compound	case	functional	remark	initial-state Ge 2p binding-energy shift caused by the defect (one atom 3.8 Å from the defect's centre) [eV]	initial-state Si 2p binding-energy shift caused by the defect (one atom 3.8 Å from the defect's centre) [eV]	initial-state Si 2p binding-energy shift caused by the defect (one atom 3.9 Å from the defect's centre) [eV]	initial-state Si 2p binding-energy shift caused by the defect (one atom 4.0 Å from the defect's centre, the lower in value of 2 sorts there) [eV]	initial-state Si 2p binding-energy shift caused by the defect (one atom 4.0 Å from the defect's centre, the higher in value of 2 sorts there) [eV]	initial-state Si 2p binding-energy shift caused by the defect (mean over 2 atoms 4.1 Å from the defect's centre) [eV]
HfO2/SiO2/Si0.75Ge0.25(001) (channel strained to Si)	C on Si's site with added H (charge -1; 3.0 Å into the Si0.75Ge0.25 from the Si0.75Ge0.25/SiO2 interface at the channel's upper face; nearest its centre are C at 0.6 Å, H at 0.6 Å and Si at 2.1 Å) in a stack	PBEsol on HSE06 geometries	atoms' shifts narrowly missed their lab check; one small model of the interface; the alloy is an ordered stand-in	-0.27	-0.23	-0.41	-0.56	-0.42	-0.56